Simulation summary

We ran DFT (r2SCAN) on the (201) facet of SnCu₂Th₂ in P4/mbm (remark: on (201), next to Cu and Th) and found that its final-state energy for CO₂ dissociation onto adjacent sites (r2SCAN) is -3.58 eV.
When the (102) surface of BaSm2FeTe5 in I4/mcm is calculated with DFT (r2SCAN) (remark: on (102), C next to Fe, O to Ba, Fe and Sm), the final-state energy for CO₂ dissociation onto adjacent sites (r2SCAN) is -1.03 eV and the CO₂ dissociation TS energy (r2SCAN) is 0.84 eV.
When the (131) facet of GaSmSb₂ in C222₁ is calculated with DFT (r2SCAN) (remark: on the Ga side of (131), C next to Ga, O to Ga and Sm), the final-state energy for CO₂ dissociation onto adjacent sites (r2SCAN) is -0.31 eV.
We ran DFT (r2SCAN) on the (100) surface of ZrNi4Sn in F-43m (remark: on (100), C next to Ni, O to Zr) and found that its final-state energy for CO₂ dissociation onto adjacent sites (r2SCAN) is -1.39 eV.
We ran DFT (r2SCAN) on the (001) facet of Hf₂SiAs₃ in P4̄m2 (remark: on (001), C next to Hf, O to As and Hf) and found that its final-state energy for CO₂ dissociation onto adjacent sites (r2SCAN) is 1.24 eV.
When the (111) surface of NiRhAs in P4/nmm is calculated with DFT (r2SCAN) (remark: on (111), C next to Rh, O to Ni and Rh), the final-state energy for CO₂ dissociation onto adjacent sites (r2SCAN) is -0.18 eV.